Simulation summary

MoNi₂Si₂ (No. 127), neutral Ni_Mo center, vs. pure elements, 30 atoms/cell by optB88-vdW (remark: doubtful: it includes the strain energy of another functional's geometry) -> formation enthalpy 0.27 eV
PdAu₃Cu₂In₃ (No. 189), neutral Vac_In center, vs. pure elements, 27 atoms/cell by hybrid DFT (HSE06) (remark: doubtful: it includes the strain energy of another functional's geometry) -> formation enthalpy 0.84 eV
Ga₆AlP₆As (No. 160), neutral Vac_Ga center (site 3 of 6), vs. pure elements, 42 atoms/cell by r2SCAN+rVV10 -> formation enthalpy 4.56 eV
Sc3O (P63/mcm), neutral C interstitial, 24-atom cell, Sc-rich by AM05 (remark: doubtful: it includes the strain energy of another functional's geometry) -> formation enthalpy -1.21 eV